First-principles data

CaLaIrIn [#38] by PBEsol → average DOS within approximately ±0.2 eV of the Fermi level 0.598 states/eV per atom, mean magnitude of the group velocity on the Fermi surface 3.721 10⁵ m/s, Hill shear modulus 25.05 GPa, VRH Young's modulus 65.87 GPa, intraband plasma frequency ωp (isotropic average) 3.307 eV, directionally averaged resistivity–mean free path product 20.53 10⁻¹⁶ Ω m²
BeZnTe2 [#31] by r2SCAN → direction-averaged hole mass mh (harmonic mean) 0.315 m0